Simulation summary

Within r2SCAN-D4//ωB97X-D3(BJ), the reactant complex of the gas-phase insertion Ru(CH3)Cp(CO)2 + SiH2 → Ru(SiH2CH3)Cp(CO)2 (multiplicity: singlet) (remark: not checked against measurements) is found to have an enthalpy relative to the separated reactants at 298 K of -73.0 kJ mol⁻¹.